- Ni2PdCd2Zn intermetallic (P4/mmm): r²SCAN formation energy from the elements -0.20 eV atom⁻¹
- LiCa2Pt (Fm-3m): r²SCAN integrated solar absorptance A_sol of an optically flat surface 40 %, negative of the ratio of the real to the imaginary part of the permittivity at 633 nm 0.86, reflectance (633 nm) 66 %, T_vis (daylight, 10 nm thick film) 52 %, reflectivity difference ΔR between polarisations at λ = 633 nm 0 points, median-to-maximum ratio of the plasma frequencies along the three principal axes 1
- indium telluride InTe (R-3m): HSE total magnetic moment per atom 0.00 μ_B/atom
- SrHF (P-62m): HSE calculated band gap Eg 4.91 eV